DFT results

Crystal & System & Functional & Remark & Result \\
\hline
bare Ru(0001) & reaction Ru(EtCp)(dmpd) → C14H19Ru* + H* (by C-H scission; Ru(EtCp)(dmpd) = (2,4-dimethylpentadienyl)(ethylcyclopentadienyl)ruthenium) at a full inhibitor layer of acetic acid (bound by AcOH → C2H3O2* + ½ H2; 7.6 per nm²), less one molecule per cell,, 1.57 nm² cell, gas at 10 Pa & transition-state theory on r2SCAN+rVV10 & not checked against measurements; with estimated vibrations & activation energy of the reaction from the adsorbed state, from the local Arrhenius slope at 250 °C 1.44 eV; log10 of the pre-exponential factor for the reaction from the adsorbed state in s⁻¹ at 250 °C 14.0; log k (base 10, k in s⁻¹) for the surface reaction from the adsorbed state at 250 °C 0.1; log10 of the fraction of impinging molecules that react at 250 °C -14.3 \\
α-cristobalite SiO₂(101) with a surface OCH₃ density of 4.9 nm⁻² & reaction OMe* + SiMe3(NMe2) → NMe2* + SiMe3(OMe) (SiMe3(NMe2) = (dimethylamino)trimethylsilane), 1.63 nm² cell, gas at 10 Pa & transition-state theory on HSE06-D3(BJ)//r2SCAN+rVV10 & r2SCAN+rVV10 missed its lab check on sticking probabilities; a lower, reacted state exists & activation energy of the reaction from the adsorbed state, from the local Arrhenius slope at 250 °C 1.95 eV; log k (base 10, k in s⁻¹) for the surface reaction from the adsorbed state at 250 °C -10.1; log10 of the rate constant of the reverse reaction in s⁻¹ at 250 °C -9.9; log10 of the fraction of impinging molecules that react at 250 °C -24.0 \\
amorphous Ta₂O₅ with an OH density of 4.7 per nm², holding the product of O-H* + MoF₆ → O-MoF₅* + HF & reaction MoF5* + H2 → MoHF4* + HF, 1.27 nm² cell, gas at 10 Pa & transition-state theory on ωB97M-V//r2SCAN+rVV10 & not checked against measurements; a lower path may exist; one patch of a glass that a learned potential made; the precursor's own reaction is doubtful; the slab has a lower form & activation energy of the reaction from the adsorbed state, from the local Arrhenius slope at 250 °C 1.46 eV; log k (base 10, k in s⁻¹) for the surface reaction from the adsorbed state at 250 °C -4.3; log10 of the rate constant of the reverse reaction in s⁻¹ at 250 °C 8.7; log10 of the fraction of impinging molecules that react at 250 °C -17.2 \\
amorphous HfO₂ film surface with an areal OH density of 6.7/nm² & reaction OH* + Si(nBu)(OH)3 → C4H11O3Si* + H2O (Si(nBu)(OH)3 = butyltrihydroxysilane), 1.19 nm² cell, gas at 10 Pa & transition-state theory on rev-vdW-DF2//r2SCAN+rVV10 & this method missed its lab check on sticking probabilities; a lower path may exist; one patch of a glass that a learned potential made; with estimated vibrations & activation energy of the reaction from the adsorbed state, from the local Arrhenius slope at 250 °C 0.41 eV; log k (base 10, k in s⁻¹) for the surface reaction from the adsorbed state at 250 °C 8.8; log10 of the rate constant of the reverse reaction in s⁻¹ at 250 °C 8.0; log10 of the fraction of impinging molecules that react at 250 °C 0.0 \\
bare TiN(100) & reaction Ru(chd)(CO)3 → Ru(chd)(CO)2* + CO* (Ru(chd)(CO)3 = tricarbonyl(1,3-cyclohexadiene)ruthenium) at a full inhibitor layer of pyridine (bound by pyridine → C5H4N* + ½ H2; 4.5 per nm²), less one molecule per cell,, 1.78 nm² cell, gas at 10 Pa & transition-state theory on r2SCAN+rVV10 & not checked against measurements; with estimated vibrations & activation energy of the reaction from the adsorbed state, from the local Arrhenius slope at 250 °C 1.55 eV; log10 of the pre-exponential factor for the reaction from the adsorbed state in s⁻¹ at 250 °C 11.3; log k (base 10, k in s⁻¹) for the surface reaction from the adsorbed state at 250 °C -3.6; log10 of the rate constant of the reverse reaction in s⁻¹ at 250 °C 3.7; log10 of the site-normalized forward reaction rate in s⁻¹ at 250 °C, treating the reaction as irreversible -13.1 \\
clean W(110) & reaction thiophene → C4H4S* (with its ring open), 1.13 nm² cell, gas at 10 Pa & transition-state theory on rev-vdW-DF2//r2SCAN+rVV10 & this method missed its lab check on sticking probabilities; the saddle may be that of another motion & activation energy of the reaction from the adsorbed state, from the local Arrhenius slope at 250 °C 0.07 eV; log k (base 10, k in s⁻¹) for the surface reaction from the adsorbed state at 250 °C 12.0; log10 of the rate constant of the reverse reaction in s⁻¹ at 250 °C -2.1; log10 of the fraction of impinging molecules that react at 250 °C 0.0 \\
bare Mo(110) & reaction MoO2(acac)2 → C10H13MoO6* + H* (by C-H scission; MoO2(acac)2 = bis(acetylacetonato)dioxomolybdenum) at a full inhibitor layer of acetic acid (bound by AcOH → C2H3O* + O* + ½ H2; 3.9 per nm²), less one molecule per cell,, 1.54 nm² cell, gas at 10 Pa & transition-state theory on optB88-vdW//r2SCAN+rVV10 & not checked against measurements; with estimated vibrations & activation energy of the reaction from the adsorbed state, from the local Arrhenius slope at 250 °C 1.06 eV; log k (base 10, k in s⁻¹) for the surface reaction from the adsorbed state at 250 °C 2.8; log10 of the fraction of impinging molecules that react at 250 °C 0.0 \\
amorphous Si₃N₄ with surface densities of 4.3 NH₂ and 4.3 NH per nm² & reaction [C4H10O3Si]H* + HfCl4 → [C4H10O3Si]HfCl3* + HCl at a full inhibitor layer of butyltrihydroxysilane (bound by Si(nBu)(OH)3 + NH2* → SiC4H11O3* + NH3; 3.4 per nm²), 1.16 nm² cell, gas at 10 Pa & transition-state theory on optB88-vdW//r2SCAN+rVV10 & not checked against measurements; from a constrained structure, not a true saddle; its edge-sharing tetrahedra may be unusually reactive; one patch of a glass that a learned potential made; the slab has a lower form; the top may be a constrained point on the way into the layer; with estimated vibrations & activation energy of the reaction from the adsorbed state, from the local Arrhenius slope at 250 °C 0.50 eV; log k (base 10, k in s⁻¹) for the surface reaction from the adsorbed state at 250 °C 9.6; log10 of the fraction of impinging molecules that react at 250 °C -0.7 \\
clean Cu(111) & reaction Ru(tmm)(CO)3 → Ru(tmm)(CO)2* + CO* (Ru(tmm)(CO)3 = tricarbonyl(trimethylenemethane)ruthenium) at a full inhibitor layer of aniline (bound by aniline → C6H6N* + ½ H2; 5.4 per nm²), 1.48 nm² cell, gas at 10 Pa & transition-state theory on r2SCAN+rVV10 & not checked against measurements; a higher saddle may lie on the way; a surface atom is drawn up, over an unknown barrier; an unconfirmed saddle; with estimated vibrations & activation energy of the reaction from the adsorbed state, from the local Arrhenius slope at 250 °C 2.33 eV; log10 of the pre-exponential factor for the reaction from the adsorbed state in s⁻¹ at 250 °C 13.0; log k (base 10, k in s⁻¹) for the surface reaction from the adsorbed state at 250 °C -9.4; log10 of the rate constant of the reverse reaction in s⁻¹ at 250 °C 10.8; log10 of the site-normalized forward reaction rate in s⁻¹ at 250 °C, treating the reaction as irreversible -20.3 \\
amorphous Al₂O₃ film surface with an areal OH density of 7.2/nm² & reaction O-H* + MoF6 → O-MoF5* + HF at a full inhibitor layer of (dimethylamino)trimethylsilane (bound by SiMe3(NMe2) + H* → SiC3H9* + C2H7N; 2.7 per nm²), less one molecule per cell,, 1.11 nm² cell, gas at 10 Pa & transition-state theory on rev-vdW-DF2//r2SCAN+rVV10 & not checked against measurements; one patch of a glass that a learned potential made; the slab has a lower form; with estimated vibrations & activation energy of the reaction from the adsorbed state, from the local Arrhenius slope at 400 °C 0.64 eV; log k (base 10, k in s⁻¹) for the surface reaction from the adsorbed state at 400 °C 8.5; log10 of the rate constant of the reverse reaction in s⁻¹ at 400 °C 4.3; log10 of the fraction of impinging molecules that react at 400 °C -4.3 \\